Simulation summary

Formula	Space group	Theory	Remark	Result
SrZn<sub>6</sub>Ga<sub>2</sub>	P4/mmm, no. 123	DFT-r2SCAN	-	mean Bader effective charge Q<sub>B</sub> of Sr 1.34 e; mean Bader effective charge Q<sub>B</sub> of Zn -0.06 e; mean Bader effective charge Q<sub>B</sub> of Ga -0.48 e
K<sub>6</sub>RaBr<sub>8</sub>	Fm-3m, no. 225	r2SCAN+rVV10 shifted to the HSE06 gap	-	n<sub>∞</sub> 1.62; electronic dielectric constant 2.62; real part of the complex refractive index at 589 nm 1.64; Abbe number (ν<sub>d</sub>) 37; energy at which direct absorption first reaches 1 per micrometre 5.65 eV; calculated offset of the absorption onset above the band gap 0.02 eV
RbKLiI<sub>3</sub>	C2/m, no. 12	r2SCAN+rVV10	-	E above hull 69 meV/atom; cohesive energy (E<sub>coh</sub>) 2.82 eV per atom; D<sub>calc</sub> 3.48 g cm⁻³; formation energy per atom including spin-orbit coupling -1.514 eV per atom
RbK2PtO4	I-4m2	r2SCAN shifted to the HSE06 gap	-	refractive index perpendicular to the c axis at 589 nm 2.79; refractive index n in the crystallographic c direction at λ = 589 nm 1.88
Zr<sub>2</sub>NbPt	P4/mmm, no. 123	DFT-r2SCAN	-	formation energy from the elements -0.56 eV per atom
LiAg2Cl4	Imma	DFT-r2SCAN	-	E above hull 31 meV/atom; cohesive energy (E<sub>coh</sub>) 2.78 eV per atom; D<sub>calc</sub> 3.85 g cm⁻³
Y<sub>2</sub>NiPt<sub>4</sub>Si<sub>3</sub>	P-4m2, no. 115	DFT-r2SCAN	-	D(E<sub>F</sub>) 0.61 per eV per atom
Fe<sub>2</sub>Rh	P4/mmm, no. 123	DFT-r2SCAN	-	magnetization 2.13 T; spin polarisation at the Fermi level -39 %
ZnMo<sub>2</sub>O<sub>4</sub>	P1, no. 1	r2SCAN+U shifted to the HSE06 gap	-	n<sub>∞</sub> 2.27; electronic dielectric constant 5.17; real part of the complex refractive index at 589 nm 2.37; long-wavelength refractive-index anisotropy 0.021; refractive-index anisotropy at 589 nm 0.030; energy at which direct absorption first reaches 1 per micrometre 3.11 eV
AuSeO<sub>3</sub>	P-1, no. 2	r2SCAN+rVV10	-	slope of E<sub>g</sub> versus pressure -149 meV/GPa; calculated volume deformation potential of the band gap a<sub>V</sub> 3.52 eV; calculated volume deformation potential of the minimum direct band gap 3.02 eV; B 23.6 GPa
Ta<sub>12</sub>MoO<sub>33</sub>	C2, no. 5	DFT-r2SCAN	-	E above hull 0.0 meV/atom; cohesive energy (E<sub>coh</sub>) 7.25 eV per atom; D<sub>calc</sub> 7.31 g cm⁻³; formation energy per atom including spin-orbit coupling -3.011 eV per atom
RbAg2Be2F7	R32	r2SCAN shifted to the HSE06 gap	-	n<sub>∞</sub> 1.50; electronic dielectric constant 2.26; real part of the complex refractive index at 589 nm 1.52; long-wavelength refractive-index anisotropy 0.021; refractive-index anisotropy at 589 nm 0.022; Abbe number (ν<sub>d</sub>) 53
Co2Ni3Pt4	C2/m	DFT-r2SCAN	-	principal EFG component V<sub>zz</sub> at the Co site 2.45 ×10²¹ V/m²; Co-site field-gradient asymmetry parameter 0.89; absolute value of the nuclear quadrupole coupling constant of cobalt 24.9 MHz; highest-frequency Co NQR line 4.88 MHz
RuIrPd	P3m1, no. 156	DFT-r2SCAN	-	formation energy from the elements 0.02 eV per atom
CsRbNa<sub>2</sub>I<sub>4</sub>	P2/m, no. 10	r2SCAN+rVV10	-	mean Bader effective charge Q<sub>B</sub> of Cs 0.79 e; mean Bader effective charge Q<sub>B</sub> of Rb 0.82 e; mean Bader effective charge Q<sub>B</sub> of Na 0.88 e; mean Bader effective charge Q<sub>B</sub> of I -0.84 e
La<sub>2</sub>CuPdO<sub>6</sub>	P2<sub>1</sub>/c, no. 14	r2SCAN+U	-	mean Bader atomic volume of lanthanum 17.5 Å3; mean Bader atomic volume of copper 8.4 Å3; mean Bader atomic volume of palladium 10.7 Å3; mean Bader atomic volume of oxygen 11.7 Å3
Sr<sub>2</sub>Ga<sub>2</sub>SiO<sub>7</sub>	P2<sub>1</sub>, no. 4	GW (G0W0 from r2SCAN)	-	calculated minimum direct band gap 6.52 eV; renormalisation factor Z at the valence-band maximum 0.78; Z<sub>CBM</sub> 0.85; calculated band-gap energy (incl. SOC) 6.35 eV; calculated SOC-corrected minimum direct gap 6.52 eV
C15 HfFe2	Fd-3m	DFT-r2SCAN	metallic, and in good metals electrons carry most of the heat	electronic contribution to the thermal conductivity (WF law, PBEsol, 300 K) 37 W/mK; B/G 1.60; speed of longitudinal sound waves 5.05 km/s; shear wave velocity 2.95 km/s; average speed of sound 3.27 km/s; Debye temperature θ<sub>D</sub> 399 K; κ<sub>ph</sub>,min 1.0 W/mK
Pb2MnPuO6	C2/m	DFT-HSE06	-	calculated bandgap 2.72 eV
SrCrO3	P21/m	r2SCAN+U	-	energy separation to the next valence band of the same spin 0.00 eV
ZrTi2Ru	Immm	DFT-r2SCAN	-	absolute value of the nuclear quadrupole coupling constant of titanium 14.1 MHz; highest-frequency Ti NQR line 3.00 MHz; principal EFG component V<sub>zz</sub> at the Ru site 2.09 ×10²¹ V/m²; Ru-site field-gradient asymmetry parameter 0.30; absolute value of the nuclear quadrupole coupling constant of ruthenium 23.2 MHz; highest-frequency Ru NQR line 6.85 MHz
CsRbB2Br8	P-3	r2SCAN+rVV10	-	E above hull 14 meV/atom; cohesive energy (E<sub>coh</sub>) 3.26 eV per atom; D<sub>calc</sub> 3.75 g cm⁻³
V<sub>2</sub>OF<sub>7</sub>	Cm, no. 8	r2SCAN+U+rVV10	-	density of states effective mass for electrons 12 m_e; conduction-band effective DOS at 300 K 1.1e+21 per cm³; splitting between the lowest CB and the next like-spin CB 0.22 eV; energy separation to the opposite-spin conduction band minimum 0.19 eV; hole effective mass m<sub>h</sub>* 14 m_e; hole DOS effective mass 17 m_e
La<sub>3</sub>SbS<sub>2</sub>	Immm, no. 71	r2SCAN+rVV10	-	mean Bader atomic volume of lanthanum 23.4 Å3; mean Bader atomic volume of antimony 40.7 Å3; mean Bader atomic volume of sulfur 29.8 Å3